Computed values

According to r2SCAN meta-GGA, Mo substituting for W at the (114)[1-10] symmetric tilt grain boundary in C11b WSi2 (substituting on the most open W site, one solute atom per 0.82 nm²) (remark: not checked against measurements) has a solute segregation energy, referenced to a substitutional site in bulk WSi2 (negative values favour segregation) of -0.05 eV. According to HISS, the F-Si pair (F_i–Si_Ga) in IGZO (InGaZnO4) (P2/m) (with its cations ordered, net spin 2 μB at charge +2 and 1 μB at charge +1) (remark: the same atoms are lower as another defect; the pair isn't bound at some charges) has a generalised configuration coordinate offset ΔQ between the +2 and +1 charge states of 3.51 amu^½ Å and a maximum atomic displacement between charge states +2 and +1 of 0.24 angstrom. According to PBEsol on HSE06 geometries, Sc on Hf's site next to Sc on Hf's site in HfZrO4 (Pc) (polar orthorhombic phase, Hf and Zr in alternate (001) planes, charge -1, spin 1/2, about C1 symmetry, nucleus: Hf with 7 O at 2.03 to 2.28 Å, 4.67 Å from the atom with the most spin) (remark: this charge is never the stable one) has a N↑ − N↓ in the atom's Voronoi cell of 0.001 electrons. According to harmonic transition-state theory on optB88-vdW//rev-vdW-DF2, the reaction Ru(PhEt)(chd)* → Ru(cyclo[CH2CHCHCHCHCH])(PhEt)* + H* on Ru(10-15) precovered with 5.9 CO per nm² (1.69 nm² cell, PhEt: ethylbenzene, chd: 1,3-cyclohexadiene) (remark: the same calculation in rev-vdW-DF2 missed its lab check on clean surfaces' barriers; may be too fast, as any rise to the separated fragments isn't counted) has a log10(s_r) at 300 °C, with s_r the reactive sticking coefficient without blocking by the layer of 0.0. At the RPBE on r2SCAN geometries level, Ir diffusion via vacancies in hafnium diboride (HfB2) (P6/mmm) (on Hf's site, paired with a vacancy of Hf) (remark: the same calculation in r2SCAN missed its lab check; may not be converged with the cell's size) shows a diffusion activation energy at constant vacancy concentration of 4.27 eV. According to binary-encounter-Bethe (BEB) theory on Hartree-Fock orbitals with an ωB97M-V threshold, gaseous GaH2(NMe2) (name: (dimethylamido)dihydridogallium) (remark: this method missed its lab check) has a peak electron-impact TICS of 11.5 Å². At the r2SCAN+rVV10 level, interstitial K in rock-salt PbSe (Fm-3m) (remark: the guest may have taken a host atom's site) shows a QTAIM charge of the K atom with the defect in the +1 charge state of 0.76 e. At the harmonic transition-state theory on r2SCAN+rVV10//rev-vdW-DF2 level, CCHCHCHCO(ads) → CHCHCHC(ads) + CO(ads) on Rh(100) (remark: the same calculation in rev-vdW-DF2 missed its lab check on barriers) shows a log₁₀ of the forward rate constant k_f (s⁻¹) at 200 °C of 9.1, a log₁₀ of the forward rate constant k_f (s⁻¹) at 300 °C of 9.9, a log₁₀ of the forward rate constant k_f (s⁻¹) at 400 °C of 10.5 and a base-10 logarithm of the per-site reverse rate constant in s⁻¹ at 300 °C and unit coverages of 2.2. According to r2SCAN+rVV10, Pt(111)-supported Ti6 cluster (lowest flat-lying form) has a shortest Ti-Ti distance in the cluster of 3.08 angstrom, a distance to the nearest surface Pt atom of 2.32 angstrom, a net Bader charge of the cluster of 6.82 e, a μ_spin(cluster), Hirshfeld of 5.8 μB and an adhesion energy relative to the free cluster frozen in its supported geometry (positive = bound) of 29.10 eV. At the optB88-vdW on rev-vdW-DF2 geometries level, an ordered monolayer of the alkyne C12H5F17 (R-C≡CH → RCC* + ½ H2, R = 1H,1H,2H,2H-perfluorodecyl) on (0001) face of bare cobalt (2.72 molecules per nm², 1 per cell) (remark: this kind of calculation missed its lab check; such changes were mostly too negative; noisy by about 0.05 eV) shows a work-function modification Δϕ due to the coating of 0.38 eV. At the r2SCAN+rVV10 level, single Al atom on free-standing ML 1T-ZrS2 with a top-bottom S vacancy pair at the shortest possible separation (remark: this method missed its lab check; the empty opening is metastable) shows a ΔE_min (ref. adatom on pristine sheet) of -0.35 eV and a transition-state energy for passing through the sheet, relative to an adatom on the pristine sheet of 0.50 eV. According to PBEsol on r2SCAN+rVV10 geometries, a free-standing (100) film of 6 cation layers cut from non-polar orthorhombic (Pbcn) ZrO2 (indexed on a 5.0 × 5.6 × 5.2 Å cell, bare) (remark: not checked against measurements; the Pbcn crystal isn't quite a minimum; it may have no barrier to the lower form; only metastable) has an unsigned vacuum potential jump ΔV_vac between opposite faces of 0.02 eV. According to HSE06 on r2SCAN geometries, the F-43m phase of AlSb with Te-for-Sb substitution at 6.25% of the Sb positions (doping level 1.1×10²¹ cm⁻³) (periodic array of neutral dopants, at the undoped r2SCAN+rVV10 lattice, no spin-orbit coupling) (remark: this method missed its lab check) has a calculated change in E_g on adding as many electrons to the undoped host in jellium of -0.046 eV. According to HISS, an As vacancy with added H near the interface of Al2O3 on cation-terminated In0.5Ga0.5As(001) (7.9 Å into the In0.5Ga0.5As from interface 1, the upper cation-terminated (001) face of In0.5Ga0.5As against Al2O3) (remark: one site in one model; a metastable level in HSE06; the same calculation in HSE06 missed its lab check) has a (+2/+1) charge transition level above the VBM of In0.5Ga0.5As of 0.59 eV. According to r2SCAN on HSE06 geometries, the Fe-As pair (Fe_Ga–As_N) in gallium nitride (GaN) (charge 0, spin 5/2, about C3v symmetry, nucleus: N with 3 Ga at 1.94 Å and 1 Fe at 1.95 Å, 1.95 Å from the atom with the most spin, mean of 3 alike) has a ¹⁴N nuclear quadrupole coupling constant of -1.22 MHz and a N↑ − N↓ in the atom's Voronoi cell of 0.182 electrons. At the r2SCAN on r2SCAN+rVV10 geometries level, a C atom (in C7H6O; bonded to H, O and C, and to C of the surface) of reacted benzaldehyde (turned into C8H9O (with CH3 from the slab, on Si)) on TMS-silylated amorphous SiO2 with 2.1 O-SiMe3 and 2.1 OH per nm² (coverage 0.69 per nm²) (remark: one small patch, and a learned potential made the glass; the surface is metastable, as it has a lower form; other products may be lower) shows an initial-state Bader charge of C (no core hole) of 0.54 e, a QTAIM charge of C in the presence of the core hole, including the hole's charge of -0.55 e and a gain in QTAIM electron population of the adsorbate due to the core hole (exaggerates the charge transfer) of 0.62.